DFT results

ωB97M-V//ωB97X-D3(BJ) run on gaseous GeCl3(dmp), name: trichloro(3-dimethylaminopropyl)germane finished: N 2p character of the vertically ionized orbital = 63 %, H 1s character of the vertically ionized orbital = 19 %, C 2p character of the vertically ionized orbital = 8 %, N 2s character of the vertically ionized orbital = 4 %, Cl 3p character of the vertically ionized orbital = 4 %, r_rms of the orbital vacated on vertical ionisation = 1.7 Å
ωB97M-V//ωB97X-D3(BJ) run on gaseous BMe2(NMe2), name: (dimethylamino)dimethylborane finished: N 2p character of the vertically ionized orbital = 63 %, H 1s character of the vertically ionized orbital = 20 %, B 2p character of the vertically ionized orbital = 9 %, C 2p character of the vertically ionized orbital = 7 %, r_rms of the orbital vacated on vertical ionisation = 1.6 Å
ωB97M-V//ωB97X-D3(BJ) run on gaseous ZrCp(NH2)3, name: triamido(cyclopentadienyl)zirconium finished: N 2p character of the vertically ionized orbital = 73 %, C 2p character of the vertically ionized orbital = 18 %, Zr 4d character of the vertically ionized orbital = 8 %, r_rms of the orbital vacated on vertical ionisation = 2.1 Å
ωB97M-V//ωB97X-D3(BJ) run on gaseous ReO3(NH2), name: amidotrioxorhenium finished: N 2p character of the vertically ionized orbital = 70 %, O 2p character of the vertically ionized orbital = 29 %, r_rms of the orbital vacated on vertical ionisation = 1.7 Å
ωB97M-V//ωB97X-D3(BJ) run on gaseous MgMe(NH2), name: amido(methyl)magnesium finished: N 2p character of the vertically ionized orbital = 98 %, r_rms of the orbital vacated on vertical ionisation = 1.1 Å
ωB97M-V//ωB97X-D3(BJ) run on gaseous SiH3(NCO), name: (isocyanato)silane finished: N 2p character of the vertically ionized orbital = 47 %, O 2p character of the vertically ionized orbital = 29 %, H 1s character of the vertically ionized orbital = 18 %, r_rms of the orbital vacated on vertical ionisation = 1.9 Å
ωB97M-V//ωB97X-D3(BJ) run on gaseous YCl2(NEtMe), name: dichloro(ethylmethylamido)yttrium finished: N 2p character of the vertically ionized orbital = 68 %, H 1s character of the vertically ionized orbital = 18 %, Y 4d character of the vertically ionized orbital = 7 %, r_rms of the orbital vacated on vertical ionisation = 1.5 Å
ωB97M-V//ωB97X-D3(BJ) run on gaseous Ir(Me-amd)(CO)2, name: dicarbonyl(N,N'-dimethylacetamidinato)iridium finished: N 2p character of the vertically ionized orbital = 68 %, Ir 5d character of the vertically ionized orbital = 18 %, H 1s character of the vertically ionized orbital = 8 %, r_rms of the orbital vacated on vertical ionisation = 1.9 Å
ωB97M-V//ωB97X-D3(BJ) run on gaseous NiCl(NH2), name: amidochloronickel (remark: spin-contaminated) finished: N 2p character of the vertically ionized orbital = 92 %, Ni 3d character of the vertically ionized orbital = 5 %, r_rms of the orbital vacated on vertical ionisation = 1.2 Å
ωB97M-V//ωB97X-D3(BJ) run on gaseous SiH(NMe2)3, name: tris(dimethylamino)silane (3DMAS) finished: N 2p character of the vertically ionized orbital = 76 %, H 1s character of the vertically ionized orbital = 18 %, r_rms of the orbital vacated on vertical ionisation = 2.2 Å
ωB97M-V//ωB97X-D3(BJ) run on gaseous SbCl2(NMe2), name: dichloro(dimethylamido)antimony finished: N 2p character of the vertically ionized orbital = 68 %, H 1s character of the vertically ionized orbital = 16 %, Cl 3p character of the vertically ionized orbital = 6 %, r_rms of the orbital vacated on vertical ionisation = 1.6 Å
ωB97M-V//ωB97X-D3(BJ) run on gaseous Hf(NEtMe)4, name: tetrakis(ethylmethylamido)hafnium (TEMAH) finished: N 2p character of the vertically ionized orbital = 75 %, H 1s character of the vertically ionized orbital = 13 %, C 2p character of the vertically ionized orbital = 6 %, r_rms of the orbital vacated on vertical ionisation = 2.2 Å
ωB97M-V//ωB97X-D3(BJ) run on gaseous InCl2(NH2), name: amidodichloroindium finished: N 2p character of the vertically ionized orbital = 87 %, Cl 3p character of the vertically ionized orbital = 6 %, r_rms of the orbital vacated on vertical ionisation = 1.4 Å
ωB97M-V//ωB97X-D3(BJ) run on gaseous Zn(NMe2), name: (dimethylamido)zinc finished: N 2p character of the vertically ionized orbital = 74 %, H 1s character of the vertically ionized orbital = 18 %, r_rms of the orbital vacated on vertical ionisation = 1.5 Å
ωB97M-V//ωB97X-D3(BJ) run on gaseous MoO2Cl(NH2), name: amidochlorodioxomolybdenum finished: N 2p character of the vertically ionized orbital = 70 %, O 2p character of the vertically ionized orbital = 13 %, Cl 3p character of the vertically ionized orbital = 13 %, r_rms of the orbital vacated on vertical ionisation = 1.8 Å
ωB97M-V//ωB97X-D3(BJ) run on gaseous Hf(NH2)3(NMe2), name: triamido(dimethylamido)hafnium finished: N 2p character of the vertically ionized orbital = 70 %, H 1s character of the vertically ionized orbital = 18 %, Hf 5d character of the vertically ionized orbital = 7 %, r_rms of the orbital vacated on vertical ionisation = 1.6 Å